Simulation summary

1. Al adatom on Al/Sc-terminated C15 Al2Sc(110), ideal cut, lowest-energy termination: GGA-PBEsol (remark: the same calculation in r2SCAN missed its lab check on pure metals' adatoms; this ideal face wouldn't be stable in equilibrium) migration energy Em for motion along [-110] 1.64 eV